Calculated properties

monoclinic LuVO₄ in C2/c, #15, Pd at the Lu position, on 1 of 4 sublattice sites by PBEsol => energy of substitution 10.55 eV
tetragonal Ba₂Ag₄Sn₃Bi in P4̄m2, #115, In at the Sn position (4-fold site), on 1 of 12 sublattice sites by r²SCAN+SOC => energy of substitution -0.07 eV
orthorhombic FeB in Cmcm, #63, Sb at the Fe position, on 1 of 12 sublattice sites by LDA (remark: doubtful: it includes the strain energy of another functional's geometry) => energy of substitution 6.30 eV
LaPt4Ag in F-43m, Au substituting for Ag, 1 in 4 by MACE-MPA-0 (machine-learned potential) => energy of substitution -0.05 eV
chalcopyrite CuBSe₂ in I4̄2d, #122, Te at the Cu position, on 1 of 10 sublattice sites by SevenNet-0+D3(BJ) (machine-learned potential) => energy of substitution 1.81 eV
monoclinic Pd₃Pt₂NiGe₃ in Pm, #6, Si at the Pt position (4-fold site), on 1 of 8 sublattice sites by HSE06 => energy of substitution 2.62 eV
GaAl5N3P3 in P3m1, Sn substituting for P (next to 4 Al), 1 in 12 by SevenNet-0+D3(BJ) (machine-learned potential) => energy of substitution 1.94 eV
trigonal Y₉In₃N₂ in P3̄m1, #164, P at the N position, on 1 of 4 sublattice sites by PBEsol => energy of substitution 1.75 eV
Cd2OS in Pnma, Zn substituting for Cd (4-fold site), 1 in 16 by PBEsol => energy of substitution -0.67 eV
ZnInGeN3 in P21, Si substituting for Ge, 1 in 6 by HSE06 (remark: doubtful: it includes the strain energy of another functional's geometry) => energy of substitution -2.35 eV
tetragonal Ti₂MnIr₂CoAl₂ in P4̄m2, #115, Re at the Mn position, on 1 of 4 sublattice sites by BEEF-vdW (remark: doubtful: it includes the strain energy of another functional's geometry) => energy of substitution 0.36 eV
tetragonal RhAl₃ in P4₂/mnm, #136, Fe at the Rh position, on 1 of 8 sublattice sites by MS0 (remark: doubtful: it includes the strain energy of another functional's geometry) => energy of substitution 1.62 eV